Compound & System & Theory & Remark & Result \\
\hline
bare Cu(111) slab & HfCl4 adsorbed on a full inhibitor layer of pinacolborane (bound by HBpin → BC6H12O2* + ½ H2; 2.7 per nm²), less one molecule per cell,, 1.48 nm² cell & transition-state theory on optB88-vdW//r²SCAN+rVV10 & not checked against measurements; the inhibitors move aside, over an unknown barrier; with estimated vibrations & Arrhenius activation energy of molecular desorption (250 °C) 1.25 eV; log10 of the rate constant of molecular desorption in s⁻¹ (150 °C) 1.9; log10 of the rate constant of molecular desorption in s⁻¹ (250 °C) 4.8; log10 of the rate constant of molecular desorption in s⁻¹ (350 °C) 6.7 \\
amorphous HfO$_2$ surface bearing 6.7 OH groups per nm² & reaction HfCl4 → HfCl3* + Cl* at a full inhibitor layer of dichlorodimethylsilane (bound by SiMe2Cl2 + H* → SiC2H6Cl* + HCl; 3.3 per nm²), less one molecule per cell,, 1.19 nm² cell, gas at 10 Pa & transition-state theory on r²SCAN+rVV10 & not checked against measurements; an unconfirmed saddle; one patch of a glass that a learned potential made; with estimated vibrations & log10 of the prefactor of the reaction from the adsorbed state in s⁻¹ (250 °C) 12.4; log10 of the rate constant of the reaction from the adsorbed state in s⁻¹ (250 °C) 1.1 \\
product state of O-H* + CoCp2 → O-Co(C$_5$H$_5$)* + CpH on a-SiO$_2$ at 4.1 OH nm⁻² & reaction Co(C5H5)* + H2 → CoH* + CpH, 1.45 nm² cell & optB88-vdW//r²SCAN+rVV10 & not checked against measurements; one patch of a glass that a learned potential made; the precursor's own reaction is doubtful; the slab has a lower form & reaction energy (from the separated reactants to the adsorbed products) -0.24 eV; reaction energy (from the separated reactants to the separated products) 2.26 eV; desorption energy of the gaseous product 2.51 eV \\
bare Ru(0001) slab & reaction Hf(OtBu)4 → C16H35HfO4* + H* (by C-H scission; Hf(OtBu)4 = tetrakis(tert-butoxo)hafnium) at a full inhibitor layer of (dimethylamino)trimethylsilane (bound by SiMe3(NMe2) → SiC5H14N* + ½ H2; 1.9 per nm²), 1.57 nm² cell & optB88-vdW//r²SCAN+rVV10 & not checked against measurements; an unconfirmed saddle; the inhibitors move aside, over an unknown barrier & activation barrier (from the adsorbed state) 1.31 eV \\
clean TiN (100) facet & reaction MoO2(acac)2 → MoO2(acac)* + acac* (MoO2(acac)2 = bis(acetylacetonato)dioxomolybdenum), 1.78 nm² cell & RPBE//r²SCAN+rVV10 & r2SCAN+rVV10 missed its lab check on barriers; a higher saddle may lie on the way; crowded by its periodic images; the adsorbed molecule has a nearly broken bond; the saddle may be that of another motion & activation barrier (from the adsorbed state) 0.65 eV \\
bare W(110) slab & reaction C8H17S* + H2O → OctSH + OH* at a full inhibitor layer of 1-octanethiol (bound by OctSH → C8H17S* + ½ H2; 6.1 per nm²), 1.48 nm² cell & rev-vdW-DF2//r²SCAN+rVV10 & r2SCAN+rVV10 missed its lab check on layers' densities and losses & reaction energy (from the separated reactants to the adsorbed products) 0.91 eV; reaction energy (from the separated reactants to the separated products) 2.22 eV; reaction energy (from the separated reactants to the separated products, with the surface annealed) 1.94 eV; desorption energy of the gaseous product 1.31 eV \\